Calculated properties

clean TiN(100), reaction CoCp2 → C10H9Co* + H* (by C-H scission, with the H going to the surface's N; CoCp2 = bis(cyclopentadienyl)cobalt), 1.16 nm² cell; r2SCAN+rVV10; Bader net atomic charge of the reacting Ti at the saddle point: 1.89 e; Bader net atomic charge of the reacting N at the saddle point: -1.74 e; Bader net atomic charge of the reacting C at the saddle point: -0.43 e; Bader net atomic charge of the reacting H at the saddle point: 0.35 e
bare CoSi2(111), ending in a Si-Co-Si trilayer, reaction MoCl5 → MoCl4* + Cl* at a full inhibitor layer of butanethiol (bound by BuSH → C4H9S* + H*; 3.6 per nm²), 1.10 nm² cell, gas at 10 Pa; transition-state theory on rev-vdW-DF2//r2SCAN+rVV10 (remark: not checked against measurements; a product has no bond to the surface, and might desorb; each molecule is taken to wait as the bound ion; from a constrained structure, not a true saddle; the adsorbed precursor is ionized, so this holds only at about one per cell; the product can fall back, so it assumes a further step that takes 1 s; with estimated vibrations); log10(r_net / s⁻¹) per site at 250 °C, competing reactions neglected: -3.4; log10(r_net / s⁻¹) per site at 400 °C, competing reactions neglected: -5.4; log10(r_net / s⁻¹) per site at 550 °C, competing reactions neglected: -7.0
(110) face of molybdenum with a half monolayer of atomic oxygen adsorbed in threefold hollow positions (2×1 periodicity), reaction MoCl5 → MoCl4* + Cl*, 1.12 nm² cell, gas at 10 Pa; transition-state theory on rev-vdW-DF2//r2SCAN+rVV10 (remark: this method missed its lab check on sticking probabilities; a higher saddle may lie on the way; an upper limit; includes a rearrangement of the surface; no saddle was found; the adsorbed molecule has a nearly broken bond); log10(r_net / s⁻¹) per site at 150 °C, competing reactions neglected: 4.2; log10(r_net / s⁻¹) per site at 250 °C, competing reactions neglected: 4.1; log10(r_net / s⁻¹) per site at 350 °C, competing reactions neglected: 4.1; log10(r_net / s⁻¹) per site at 450 °C, competing reactions neglected: 4.1
amorphous TiO2 with 4.1 OH per nm², bis(acetylacetonato)dicarbonylruthenium adsorbed, 1.46 nm² cell; rev-vdW-DF2//r2SCAN+rVV10 (remark: not checked against measurements; a lower, reacted state exists; one patch of a glass that a learned potential made); adsorption energy of the intact molecule, negative when bound: -1.04 eV
methylated amorphous SiO₂ with 2.8 × 10¹⁴ Si-CH₃/cm² and 1.4 × 10¹⁴ OH/cm² (SiOCH model), reaction PhPO3H2 → C6H6O3P* + H* (by O-H scission, opening one of the surface's Si-O bonds; PhPO3H2 = phenylphosphonic acid), 1.45 nm² cell; optB88-vdW//r2SCAN+rVV10 (remark: r2SCAN+rVV10 missed its lab check on barriers; a lower path may exist; one patch of a glass that a learned potential made; the slab may have a lower form); energy of the transition state with respect to the separated reactants: 0.13 eV
clean (100) facet of Cu, reaction RuO4 → RuO3* + O*, 1.01 nm² cell; r2SCAN+rVV10 (remark: not checked against measurements; the path was followed in a higher electronic state); energy change from isolated reactants to adsorbed products, surface annealed: -4.26 eV
amorphous HfO2 with 6.7 OH per nm², full inhibitor layer of p-toluidine (bound by toluidine + OH* → C7H8N* + H2O), 1.19 nm² cell, 4.2 molecules per nm²; rev-vdW-DF2//r2SCAN+rVV10 (remark: r2SCAN+rVV10 missed its lab check on layers' densities and losses; one patch of a glass that a learned potential made; the full layer is unfavourable at 200 °C and 100 Pa); average energy change of the reaction per molecule: 0.33 eV
amorphous Al₂O₃ film surface with an areal OH density of 7.2/nm², reaction O-H* + AsH3 → O-AsH2* + H2 (with that O pulled off the surface in the product's settled form, so that the unit has no bond to the surface), 1.11 nm² cell, gas at 10 Pa; transition-state theory on HSE06-D3(BJ)//r2SCAN+rVV10 (remark: not checked against measurements; a product has no bond to the surface, and might desorb; includes a surface proton's move; one patch of a glass that a learned potential made; the slab has a lower form); base-10 logarithm of the product desorption rate constant in s⁻¹ at 250 °C: 12.8
native oxide of tungsten, modeled as amorphous WO₃ with 4.1 OH per nm², reaction C4H10O3P* + H2O → BuPO3H2 + OH* at a full inhibitor layer of butylphosphonic acid (bound by BuPO3H2 + OH* → PC4H10O3* + H2O; 1.4 per nm²), 1.46 nm² cell, gas at 10 Pa; transition-state theory on r2SCAN+rVV10 (remark: this method missed its lab check on layers' densities and losses; one patch of a glass that a learned potential made; with estimated vibrations); Arrhenius activation energy for desorption of the gaseous product at 250 °C: 1.24 eV; log10 of the prefactor of desorption of the gaseous product in s⁻¹ at 250 °C: 19.4; base-10 logarithm of the product desorption rate constant in s⁻¹ at 250 °C: 7.4
Ru(0001)-(2×2)-O (0.25 ML, hcp sites), reaction MoCl5 → MoCl4* + Cl*, 1.01 nm² cell, gas at 10 Pa; transition-state theory on r2SCAN+rVV10 (remark: this method missed its lab check on sticking probabilities); Ea(from adsorbed state, 250 °C) in the Arrhenius rate law: 0.04 eV; log10(ν / s⁻¹) of the reaction out of the adsorbed state at 250 °C: 12.6; log10[k(250 °C)/s⁻¹] for the adsorbed precursor state reacting: 12.2; common logarithm of the rate coefficient for the reverse process (per second) at 250 °C: 6.3; log10 of the reaction probability per impingement at T = 250 °C: 0.0
amorphous MoO₃ with 4.1 × 10¹⁴ OH/cm² (model of Mo native oxide), reaction O-[C4H12NSi]* + Hf(NMe2)4 → O-Hf(NMe2)3* + [C4H12NSi]NMe2 (Hf(NMe2)4 = tetrakis(dimethylamido)hafnium) at a full inhibitor layer of bis(dimethylamino)dimethylsilane (bound by SiMe2(NMe2)2 + H* → SiC4H12N* + C2H7N; 2.0 per nm²), less one molecule per cell,, 1.46 nm² cell; rev-vdW-DF2//r2SCAN+rVV10 (remark: not checked against measurements; a structure isn't fully relaxed; from a constrained structure, not a true saddle; its electronic state is in doubt; may be too low, as electrons probably enter the slab's coarsely sampled conduction band; one patch of a glass that a learned potential made); energy of the transition state with respect to the separated reactants: 0.27 eV; Ea from the adsorbed state: 1.88 eV
clean (110) facet of W, reaction MoCp2H2 → C10H11Mo* + H* (by C-H scission; MoCp2H2 = bis(cyclopentadienyl)dihydridomolybdenum) at a full inhibitor layer of bis(dimethylamino)dimethylsilane (bound by SiMe2(NMe2)2 → SiC4H12N* + C2H6N*; 1.3 per nm²), 1.48 nm² cell, gas at 10 Pa; transition-state theory on rev-vdW-DF2//r2SCAN+rVV10 (remark: not checked against measurements; an unconfirmed saddle; assumes that the H is carried off; other bonds change too; the inhibitors move aside, over an unknown barrier; the top may be a constrained point on the way into the layer; with estimated vibrations); log10(r_net / s⁻¹) per site at 150 °C, competing reactions neglected: -5.5; log10(r_net / s⁻¹) per site at 250 °C, competing reactions neglected: -4.7; log10(r_net / s⁻¹) per site at 350 °C, competing reactions neglected: -4.0
H-terminated Si₀.₅Ge₀.₅(100)-(2×1) (one H per dimer atom), bis(cyclopentadienyl)ruthenium adsorbed, 1.22 nm² cell; transition-state theory on optB88-vdW//r2SCAN+rVV10 (remark: not checked against measurements; one random arrangement of the alloy); Arrhenius activation energy Ea,des for desorption of the intact molecule, T = 250 °C: 0.59 eV; log10(k_des/s⁻¹) for molecular desorption at 150 °C: 9.2; log10(k_des/s⁻¹) for molecular desorption at 250 °C: 10.6; log10(k_des/s⁻¹) for molecular desorption at 350 °C: 11.5; log10(k_des/s⁻¹) for molecular desorption at 450 °C: 12.1
hydroxylated monoclinic ZrO₂ (1̄11) surface with a bridging OH density of 4.5 nm⁻², reaction O-H* + Ru(EtCp)(dmpd) → O-Ru(dmpd)* + EtCpH (Ru(EtCp)(dmpd) = (2,4-dimethylpentadienyl)(ethylcyclopentadienyl)ruthenium), 1.33 nm² cell; r2SCAN+rVV10 (remark: this method missed its lab check on barriers; crowded by its periodic images); Ea from the adsorbed state: 1.73 eV; energy of the transition state with respect to the separated reactants: 0.68 eV
amorphous Ta₂O₅ with 4.7 OH per nm² after the reaction O-H* + MoCp2H2 → O-MoH(C₅H₅)₂* + H₂, reaction MoH(C5H5)2* + H2 → MoH2(C5H5)2* + H* (with that H on an atom that held the fragment, and then MoC10H12 leaves to the gas), 1.27 nm² cell, gas at 10 Pa; transition-state theory on ωB97M-V//r2SCAN+rVV10 (remark: not checked against measurements; a lower path may exist; an upper limit; one patch of a glass that a learned potential made; the precursor's own reaction is doubtful; the slab has a lower form); log10(r_net / s⁻¹) per site at 150 °C, competing reactions neglected: -9.1; log10(r_net / s⁻¹) per site at 250 °C, competing reactions neglected: -6.7; log10(r_net / s⁻¹) per site at 350 °C, competing reactions neglected: -5.0; log10(r_net / s⁻¹) per site at 450 °C, competing reactions neglected: -3.8
amorphous Si₃N₄ with surface densities of 4.3 NH₂ and 4.3 NH per nm², reaction N-[C6H12BO2]* + HfCl4 → N-HfCl3* + [C6H12BO2]Cl at a full inhibitor layer of pinacolborane (bound by HBpin + H* → BC6H12O2* + H2; 1.7 per nm²), 1.16 nm² cell, gas at 10 Pa; transition-state theory on HSE06-D3(BJ)//r2SCAN+rVV10 (remark: not checked against measurements; an unconfirmed saddle; its edge-sharing tetrahedra may be unusually reactive; one patch of a glass that a learned potential made; the slab has a lower form; with estimated vibrations); log10(r_net / s⁻¹) per site at 150 °C, competing reactions neglected: -8.4; log10(r_net / s⁻¹) per site at 250 °C, competing reactions neglected: -4.3; log10(r_net / s⁻¹) per site at 350 °C, competing reactions neglected: -1.5